Simulation summary

The (101) surface of SrBe2P2 in I4/mmm (10.5 Å film) was studied in PBEsol, where its electron affinity equals 4.1 eV.

Within HSEsol, Zr3IrRhAuZn3 in P3, #143 is found to have a density of states within about 0.4 eV of the Fermi level of 0.503 states/eV per atom.

Neutral carbon at an interstitial site in PuPb2 in I41/amd, #141 (24-atom supercell) was studied in PBEsol, where its largest shift of a host atom equals 0.228 Å.

Within HSE06, K2NaNbSe4 in I-42m, #121 is found to have a lattice constant a of 8.144 Å, a lattice constant c of 7.383 Å, a density of 3.459 g/cm³, a mean distance to the nearest neighbour of 2.714 Å and a shortest distance between two atoms of 2.406 Å.

Within HSE06, neutral lithium at an interstitial site in Ga5AlPSb5 in P1, #1 (24-atom supercell) is found to have a computed gap between filled and empty levels of 0.000 eV.

Within HSE06, a thin film exposing the (010) face of Sc2ZrNiAu2Al3 (~12 Å slab cut parallel to the {10-10} planes of the hexagonal parent structure) is found to have a density of states within about 0.2 eV of the Fermi level of 0.453 states/eV per atom.

Within HSEsol, a neutral Rh-on-Mo antisite (site 2 of 3) in Nb6Mo5Rh in C2/m (24-atom cell) is found to have a density of states within about 0.4 eV of the Fermi level of 0.395 states/eV per atom.

AuCu5 (100) in Cmmm, #65 (film thickness 3.7 Å) was studied in PBEsol (remark: doubtful), where its work function equals 4.9 eV.

Within HSE06, the (001) surface of Zr3NbN3 in Cmcm (11.5 Å film) (remark: doubtful: it includes the strain energy of another functional's geometry) is found to have a surface energy of 1.7 J/m².

Within r2SCAN, Ca2NiCu in R3m, #160 is found to have a formation energy of -0.1 eV per atom.

Within mBEEF, NiAs-type NbS (10-10) in P63/mmc, #194 (film thickness 11.3 Å) is found to have a density of states within about 0.2 eV of the Fermi level of 0.548 states/eV per atom.

Hg2Al5In3Sb8Te2 in Pm, #6 was studied in sX-LDA, where its computed band gap equals 0.7 eV.

Within vdW-DF-C09, iridium incorporated on the lead sublattice in pyrite-type PbO2 (1 of 8 replaced) (remark: doubtful: the moment doesn't fit the electron count, so bands are partly filled on this k-mesh) is found to have a net spin moment of the cell of 1.446 μB and a largest spin moment on one atom of 0.719 μB.

Within HSE06, a (100) film of FeCo4Ge (about 15 Å thick (on the ordered crystal's own axes), with Ni for the outermost Co) is found to have a magnetic moment of 1.5 μB per atom.

Within HSE12s, N substituting for S (site 2 of 3) in a sheet of HfPt2S3Se3 (1 in 9) (remark: doubtful) is found to have an ionization energy of 6.1 eV.

Within LDA, a neutral antimony antisite on the nickel site (site 1 of 3) in Ni6Sb in P4/mmm, #123 (Sb-rich environment, 28 atoms per supercell) (remark: doubtful: it includes the strain energy of another functional's geometry) is found to have a formation energy of -0.7 eV.

Within HISS, V2GaC MAX phase (10-10) (film thickness 7.5 Å) (remark: doubtful: it includes the strain energy of another functional's geometry) is found to have a surface energy of 3.3 J/m².

A neutral Au vacancy in Mg3Au2Zn2 in Cmmm (28-atom cell) was studied in r2SCAN, where its density of states within about 0.4 eV of the Fermi level equals 0.274 states/eV per atom.

Within PBEsol, Ba6PtAs2 (010) in C2/m, #12 (film thickness 6.9 Å) is found to have a mean distance to the nearest neighbour of 2.986 Å, a distance between the film's outermost nuclei of 4.468 Å and a shortest distance between two atoms of 2.743 Å.

Within HSE06, a neutral calcium antisite on the platinum site (8-fold site) in Ca4Pt3Ag in R-3m, #166 (32-atom simulation cell, with respect to the elemental phases) (remark: doubtful: it includes the strain energy of another functional's geometry) is found to have a formation energy of 2.6 eV.

Within SOGGA, the (10-10) surface of Ti2Co3Si in P63/mmc (12.4 Å film) (remark: doubtful: it includes the strain energy of another functional's geometry) is found to have a surface energy of 3.1 J/m².

Within r2SCAN, InAuSb2 in P3m1, #156 is found to have a volume of 32 Å³ per atom.

Within optB86b-vdW, LiNi2Si (110) in Fm-3m, #225 (film thickness 9.7 Å) is found to have a density of states within about 0.2 eV of the Fermi level of 0.548 states/eV per atom.

A neutral F vacancy (5-fold site) in Cs2InF5 in P4/mmm (32-atom cell) was studied in r2SCAN, where its net spin moment of the cell equals 1 μB and its largest spin moment on one atom equals 0.137 μB.